1. lanthanum oxide nitrate (Pcca): r²SCAN + spin-orbit coupling valence-band spin splitting 0.00 meV, spin-splitting parameter α of the valence band 0.00 eV Å, spin-splitting energy ΔE (CB) 0.00 meV, spin-splitting strength α in the conduction band 0.00 eV Å
2. C7H3Br2NO (P-1): r²SCAN + spin-orbit coupling valence-band spin splitting 0.00 meV, spin-splitting parameter α of the valence band 0.00 eV Å, spin-splitting energy ΔE (CB) 0.00 meV, spin-splitting strength α in the conduction band 0.00 eV Å
3. AcSBr (P21/c): r²SCAN + spin-orbit coupling valence-band spin splitting 0.00 meV, spin-splitting parameter α of the valence band 0.00 eV Å, spin-splitting energy ΔE (CB) 0.00 meV, spin-splitting strength α in the conduction band 0.00 eV Å
4. ordered Sn0.5Si3.5N5 (Pc): r²SCAN + spin-orbit coupling valence-band spin splitting 0.00 meV, spin-splitting energy ΔE (CB) 8 meV, spin-splitting strength α in the conduction band 0.22 eV Å
5. MoNa3O3F3 (R3): r²SCAN + spin-orbit coupling valence-band spin splitting 6 meV, spin-splitting energy ΔE (CB) 0.00 meV
6. hexagonal lanthanum(III) phosphate: r²SCAN + spin-orbit coupling valence-band spin splitting 0.00 meV, spin-splitting energy ΔE (CB) 15 meV, spin-splitting strength α in the conduction band 0.10 eV Å
7. C12H14ClN3 (P-1): r²SCAN + spin-orbit coupling valence-band spin splitting 0.00 meV, spin-splitting parameter α of the valence band 0.00 eV Å, spin-splitting energy ΔE (CB) 0.00 meV, spin-splitting strength α in the conduction band 0.00 eV Å
8. VZn2N3 (Cmc21): r²SCAN + spin-orbit coupling valence-band spin splitting 14 meV, spin-splitting energy ΔE (CB) 0.00 meV
9. C13H20O4 (C2): r²SCAN + spin-orbit coupling valence-band spin splitting 0.00 meV, spin-splitting energy ΔE (CB) 0.00 meV
10. anhydrous zinc sulfate (Pmn21): r²SCAN + spin-orbit coupling valence-band spin splitting 0.00 meV, spin-splitting energy ΔE (CB) 0.00 meV
11. antifluorite potassium monoxide: r²SCAN + spin-orbit coupling valence-band spin splitting 0.00 meV, spin-splitting parameter α of the valence band 0.00 eV Å, spin-splitting energy ΔE (CB) 0.00 meV, spin-splitting strength α in the conduction band 0.00 eV Å
12. AcSAt (R-3m): r²SCAN + spin-orbit coupling valence-band spin splitting 0.00 meV, spin-splitting parameter α of the valence band 0.00 eV Å, spin-splitting energy ΔE (CB) 0.00 meV, spin-splitting strength α in the conduction band 0.00 eV Å
13. C24H30B2N2O2 (P-1): r²SCAN + spin-orbit coupling valence-band spin splitting 0.00 meV, spin-splitting parameter α of the valence band 0.00 eV Å, spin-splitting energy ΔE (CB) 0.00 meV, spin-splitting strength α in the conduction band 0.00 eV Å
14. Sn2HfRa3O9 (P-3m1): r²SCAN + spin-orbit coupling valence-band spin splitting 0.00 meV, spin-splitting parameter α of the valence band 0.00 eV Å, spin-splitting energy ΔE (CB) 0.00 meV, spin-splitting strength α in the conduction band 0.00 eV Å
15. C10H10F6N2O4 (P21/c): r²SCAN + spin-orbit coupling valence-band spin splitting 0.00 meV, spin-splitting parameter α of the valence band 0.00 eV Å, spin-splitting energy ΔE (CB) 0.00 meV, spin-splitting strength α in the conduction band 0.00 eV Å
16. Cr2MgSrO8 (P-3m1): r²SCAN + spin-orbit coupling valence-band spin splitting 0.00 meV, spin-splitting parameter α of the valence band 0.00 eV Å, spin-splitting energy ΔE (CB) 0.00 meV, spin-splitting strength α in the conduction band 0.00 eV Å